First-principles data

Compound & Case & Method & Remark & Result \\
\hline
Rh(CH$_2$CHCH$_2$)$_2$* + H* -> Rh(CH$_2$CHCH$_2$)* + CH$_3$CHCH$_2$* on Rh (100) & - & harmonic transition-state theory on optB88-vdW//rev-vdW-DF2 & the same calculation in rev-vdW-DF2 missed its lab check on barriers; the saddle is only one stage's, and another may be higher; DFT didn't follow the whole path & log10 of the site-normalized forward rate constant in s⁻¹ at unit coverages, 200 °C 3.4; log10 of the site-normalized forward rate constant in s⁻¹ at unit coverages, 300 °C 5.1; log10 of the site-normalized forward rate constant in s⁻¹ at unit coverages, 400 °C 6.2; log10 of the site-normalized backward rate constant in s⁻¹ at unit coverages, 300 °C 7.3 \\
decomposition of *CCHCHC to *CHCHC and *C on O-modified Ru(0001) (O adatom coverage 9.8 nm⁻²) & 1.02 nm² cell & harmonic transition-state theory on rev-vdW-DF2 & this method missed its lab check on clean surfaces' barriers; the barrier may be too high, as the path starts above the reactants' lowest state & base-10 logarithm of the forward reaction rate constant in s⁻¹ at 200 °C -10.9; base-10 logarithm of the forward reaction rate constant in s⁻¹ at 300 °C -6.8; base-10 logarithm of the forward reaction rate constant in s⁻¹ at 400 °C -3.9; log10 of the site-normalized backward rate constant in s⁻¹ at unit coverages, 300 °C 5.1 \\
reaction Ni(NO)* → Ni* + NO* on Ni/Si-terminated NiSi(010) (axes b < a < c) & - & harmonic transition-state theory on RPBE//rev-vdW-DF2 & - & base-10 logarithm of the forward reaction rate constant in s⁻¹ at 200 °C 8.5; base-10 logarithm of the forward reaction rate constant in s⁻¹ at 300 °C 9.3; base-10 logarithm of the forward reaction rate constant in s⁻¹ at 400 °C 9.8; log10 of the site-normalized backward rate constant in s⁻¹ at unit coverages, 300 °C 5.8 \\
HN(CH$_3$)$_2$* → N(CH$_3$)$_2$* + H* on Si/Ti-terminated Ti$_5$Si$_3$(0001) & - & harmonic transition-state theory on rev-vdW-DF2 & this method missed its lab check on barriers; the program warned about an electronic state & base-10 logarithm of the forward reaction rate constant in s⁻¹ at 200 °C 7.4; base-10 logarithm of the forward reaction rate constant in s⁻¹ at 300 °C 8.4; base-10 logarithm of the forward reaction rate constant in s⁻¹ at 400 °C 9.2; log10 of the site-normalized backward rate constant in s⁻¹ at unit coverages, 300 °C -6.3; log10 of the reactive sticking coefficient at 300 °C 0.0 \\
the reaction Hf(HCl)Cp(NH)Cl2* → HfCp(NH)Cl2* + HCl* on Hf/N-terminated HfN(100) & - & harmonic transition-state theory on r²SCAN+rVV10//rev-vdW-DF2 & the same calculation in rev-vdW-DF2 missed its lab check on barriers; an adsorbate's ring lies on the surface, and has nearly left its metal; the barrier may be far too high, as the path may not begin at the reactant's lowest pose; only an estimate, as no saddle converged; a reactant or product has no intact minimum & base-10 logarithm of the forward reaction rate constant in s⁻¹ at 200 °C 6.5; base-10 logarithm of the forward reaction rate constant in s⁻¹ at 300 °C 7.5; base-10 logarithm of the forward reaction rate constant in s⁻¹ at 400 °C 8.3 \\
dissociation of SiI$_3$N(CH$_3$)$_2$* into SiI$_2$N(CH$_3$)$_2$* and I* on the Si-terminated HfSi(210) surface (lattice parameters b < c < a) & - & harmonic transition-state theory on optB88-vdW//rev-vdW-DF2 & the same calculation in rev-vdW-DF2 missed its lab check on barriers; an adsorbate has partly split; it probably has a faster way to split; further bonds break past the saddle & base-10 logarithm of the forward reaction rate constant in s⁻¹ at 200 °C 11.5; base-10 logarithm of the forward reaction rate constant in s⁻¹ at 300 °C 11.7; base-10 logarithm of the forward reaction rate constant in s⁻¹ at 400 °C 11.9 \\
RuCl(CO)* → Ru(CO)* + Cl* on Al/Ru-terminated RuAl(110) & - & harmonic transition-state theory on RPBE//rev-vdW-DF2 & - & base-10 logarithm of the forward reaction rate constant in s⁻¹ at 200 °C 7.6; base-10 logarithm of the forward reaction rate constant in s⁻¹ at 300 °C 8.6; base-10 logarithm of the forward reaction rate constant in s⁻¹ at 400 °C 9.4; log10 of the site-normalized backward rate constant in s⁻¹ at unit coverages, 300 °C 13.1 \\
reaction Ta(CH3C(CH2)(CH3)N)(N(CH3)2)3* → Ta(N(CH3)2)3* + CH3C(CH2)(CH3)N* on N-terminated ε-TaN(10-11) & - & harmonic transition-state theory on r²SCAN+rVV10//rev-vdW-DF2 & the same calculation in rev-vdW-DF2 missed its lab check on barriers & base-10 logarithm of the forward reaction rate constant in s⁻¹ at 200 °C -3.9; base-10 logarithm of the forward reaction rate constant in s⁻¹ at 300 °C -1.0; base-10 logarithm of the forward reaction rate constant in s⁻¹ at 400 °C 1.1; log10 of the site-normalized backward rate constant in s⁻¹ at unit coverages, 300 °C -12.3 \\
the reaction BH2OC(CH3)(CHC(CH3)(O))* → BHOC(CH3)(CHC(CH3)(O))* + H* on Ni(111) & - & harmonic transition-state theory on optB88-vdW//rev-vdW-DF2 & the same calculation in rev-vdW-DF2 missed its lab check on barriers; a lower, chelated state may have been missed & base-10 logarithm of the forward reaction rate constant in s⁻¹ at 200 °C 13.0; base-10 logarithm of the forward reaction rate constant in s⁻¹ at 300 °C 13.1; base-10 logarithm of the forward reaction rate constant in s⁻¹ at 400 °C 13.1 \\
cleavage of hydrogen from surface-bound NH$_3$, with NH$_2$ and H both staying adsorbed, on NiAl(100) terminated by aluminum & - & harmonic transition-state theory on r²SCAN+rVV10//rev-vdW-DF2 & the same calculation in rev-vdW-DF2 missed its lab check on barriers & base-10 logarithm of the forward reaction rate constant in s⁻¹ at 200 °C 4.2; base-10 logarithm of the forward reaction rate constant in s⁻¹ at 300 °C 5.6; base-10 logarithm of the forward reaction rate constant in s⁻¹ at 400 °C 6.6; log10 of the site-normalized backward rate constant in s⁻¹ at unit coverages, 300 °C -3.7; log10 of the reactive sticking coefficient at 300 °C 0.0 \\
reaction Mo(PhEt)2* → Mo(PhEt)* + PhEt* on Mo(321) precovered with 0.6 PhEt per nm² & 1.67 nm² cell, PhEt: ethylbenzene & harmonic transition-state theory on RPBE//rev-vdW-DF2 & an adsorbate's ring lies on the surface, and has nearly left its metal; may be too fast, as any rise to the separated fragments isn't counted & base-10 logarithm of the forward reaction rate constant in s⁻¹ at 200 °C 7.6; base-10 logarithm of the forward reaction rate constant in s⁻¹ at 300 °C 8.6; base-10 logarithm of the forward reaction rate constant in s⁻¹ at 400 °C 9.3 \\
reaction cod* → cyclo[CH2CH2CHCHCH2CHCHCH]* + H* on Al/Cu-terminated θ-CuAl2(101) & cod: 1,5-cyclooctadiene & harmonic transition-state theory on optB88-vdW//rev-vdW-DF2 & the same calculation in rev-vdW-DF2 missed its lab check on barriers & base-10 logarithm of the forward reaction rate constant in s⁻¹ at 200 °C 4.3; base-10 logarithm of the forward reaction rate constant in s⁻¹ at 300 °C 5.7; base-10 logarithm of the forward reaction rate constant in s⁻¹ at 400 °C 6.7; log10 of the site-normalized backward rate constant in s⁻¹ at unit coverages, 300 °C 6.4; log10 of the reactive sticking coefficient at 300 °C -4.3 \\
step in which adsorbed cyclo[C(CH$_2$)CCHCHCH] gives up H to the Al-terminated ZrAl$_3$(110) surface of the D0_23 phase, leaving cyclo[C(CH$_2$)CCCHCH]* & - & harmonic transition-state theory on rev-vdW-DF2 & this method missed its lab check on barriers & base-10 logarithm of the forward reaction rate constant in s⁻¹ at 200 °C 1.9; base-10 logarithm of the forward reaction rate constant in s⁻¹ at 300 °C 3.8; base-10 logarithm of the forward reaction rate constant in s⁻¹ at 400 °C 5.2; log10 of the site-normalized backward rate constant in s⁻¹ at unit coverages, 300 °C 0.9 \\
reaction AlH3(N(CH3)3)* → AlH2(N(CH3)3)* + H* on Al-terminated Al3Ta(110) precovered with 17.9 Ta per nm² & 1.4 nm² cell & harmonic transition-state theory on rev-vdW-DF2 & this method missed its lab check on clean surfaces' barriers; a bond is so stretched that an adsorbate may be little more than its pieces; an adsorbed state may be short-lived; it may split as it lands; no saddle, as the path falls straight to the products; may be too fast, as any rise to the separated fragments isn't counted & base-10 logarithm of the forward reaction rate constant in s⁻¹ at 200 °C 12.0; base-10 logarithm of the forward reaction rate constant in s⁻¹ at 300 °C 12.2; base-10 logarithm of the forward reaction rate constant in s⁻¹ at 400 °C 12.3 \\
reaction Si$_3$H$_8$* → SiH$_3$SiH$_2$* + SiH$_3$* on Si-terminated tetragonal WSi$_2$(112) precovered with 4.0 N(CH$_3$)$_2$ per nm² & 1.24 nm² cell & harmonic transition-state theory on optB88-vdW//rev-vdW-DF2 & the same calculation in rev-vdW-DF2 missed its lab check on clean surfaces' barriers & base-10 logarithm of the forward reaction rate constant in s⁻¹ at 200 °C -9.4; base-10 logarithm of the forward reaction rate constant in s⁻¹ at 300 °C -5.9; base-10 logarithm of the forward reaction rate constant in s⁻¹ at 400 °C -3.4; log10 of the site-normalized backward rate constant in s⁻¹ at unit coverages, 300 °C -9.2; log10 of the reactive sticking coefficient at 300 °C, neglecting site blocking by the layer -17.6 \\
reaction MoH2Cp2* → MoHCp2* + H* on Si-terminated tetragonal MoSi2(112) precovered with 7.3 H per nm² & 1.65 nm² cell & harmonic transition-state theory on RPBE//rev-vdW-DF2 & the surface itself rearranges; may be too fast, as any rise to the separated fragments isn't counted & base-10 logarithm of the forward reaction rate constant in s⁻¹ at 200 °C 5.9; base-10 logarithm of the forward reaction rate constant in s⁻¹ at 300 °C 7.1; base-10 logarithm of the forward reaction rate constant in s⁻¹ at 400 °C 7.9 \\